Simulation summary

Compound & Symmetry & Method & Result \\
\hline
Th$_2$GeO$_2$ & P$\bar{3}$m1, no. 164 & DFT (r2SCAN) & computed least direct gap 0.40 eV \\
Y(OH)F$_2$·H$_2$O & Pnma, no. 62 & r²SCAN+rVV10 & computed least direct gap 6.63 eV \\
Na2Li2Si3O8 & I-4 & hybrid DFT (HSE06) & computed least direct gap 6.19 eV \\
ordered Na$_{0.5}$Li$_{1.5}$SO$_4$ & P2, no. 3 & hybrid DFT (HSE06) & computed least direct gap 7.80 eV; density 2.33 g/cm³; energy above competing phases 40 meV/atom \\
Mg$_4$FeH$_6$ & Cmmm, no. 65 & hybrid DFT (HSE06) & computed least direct gap 1.58 eV \\
Co$_3$OF$_5$ & P2$_1$/m, no. 11 & DFT (r2SCAN) & computed least direct gap 0.41 eV \\
LiLuTe$_2$ & P$\bar{3}$m1, no. 164 & hybrid DFT (HSE06) & computed least direct gap 2.74 eV \\
Cr$_2$H(NH$_2$)$_5$ & P1, no. 1 & DFT (r2SCAN) & computed least direct gap 2.88 eV \\